First-principles data

PBEsol predicts that Hf3TiO8 [Amm2] (on the lattice of Hf3ZrO8) (remark: without LO-TO splitting) has a highest optical phonon frequency at Γ of 705 cm⁻¹.
TPSS predicts that orthorhombic Pb2ZrTiO6 (lead zirconium titanium oxide) [No. 25] has a theoretical VBM–CBM gap of 2.41 eV.
SevenNet-l3i5 (machine-learned potential) predicts that zinc-blende InAs ((110) in-plane biaxial strain of +1%) has a lowest optical phonon frequency at Γ (imaginary shown as negative) of 193.5 cm⁻¹.
PET-OMat-S (machine-learned potential) gives MoWO6 [Amm2] (-0.8% biaxial strain in the (001) plane) an energy relative to the unstrained structure of 1.801 meV/atom and an average in-plane normal stress (+ tensile, − compressive) of -2.482 GPa.
MACE-MPA-0 (machine-learned potential) gives tetragonal Sr2NbTiO6 (strontium niobium titanium oxide) [No. 123] (remark: without LO-TO splitting) a highest optical phonon frequency at Γ of 562 cm⁻¹.
SevenNet-l3i5 (machine-learned potential) gives AuSbSeTe [P3m1] (on the lattice of AgSbSeTe) a lowest optical phonon frequency at Γ (imaginary shown as negative) of 27.44 cm⁻¹.
PET-MAD-S 1.6 (machine-learned potential) gives rhombohedral SbWAs3 [No. 167] a ΔE_f of 0.33 eV/atom.
PBEsol predicts that orthorhombic HfZrVN3 (hafnium zirconium vanadium nitride) [No. 44] ((001) in-plane biaxial strain of +1%) has a maximum first-shell N–neighbour separation r_max of 2.271 angstrom and a relative change in the (001) interplanar spacing of -0.728 %.
PBE predicts that orthorhombic AsBiO4 [No. 63] has a crystallographic density D_x of 5.913 g cm⁻³, a nearest-neighbor distance averaged over all atoms of 1.823 angstrom, an a of 5.813 angstrom, a b of 8.649 angstrom, a cell length c of 7.773 angstrom and an average distance from the Bi site to its 6 nearest neighbors of 2.404 angstrom. In the lab, AsBiO4 (phase not stated) shows a density of 7.14 g/cm³.
LDA gives an atomically thin sheet of CoIrCl6 (cobalt iridium chloride) an ionization potential of 6.37 eV.
PBE predicts that orthorhombic ZrVSiGe [No. 25] (remark: doubtful: it includes the strain energy of another functional's geometry) has a ΔE_f of -0.36 eV/atom.
r2SCAN+D3(BJ) gives hexagonal GaB5N6 [No. 189] ((11-20) in-plane biaxial strain of -1.6%) a relative change in the (11-20) interplanar spacing of 0.509 %.